Crystal	Symmetry	Case	Theory	Energy of substitution [eV]
TiMo₂AlC₂	P6₃/mmc, no. 194	point defect Pb_Mo, sublattice concentration 1/16	MACE-MPA-0 (machine-learned potential)	4.02